Computed values

At the r2SCAN level, the H-vacancy pair (H_i–V_Zr) in baddeleyite (zirconium oxide) (charge -3, atom: Zr with 7 O at 1.95 to 2.38 Å, 3.0 Å from the defect) shows a ground-state Bader charge of Zr of 2.63 e and a Zr Bader charge variation ΔQ with respect to the perfect lattice of -0.03 e.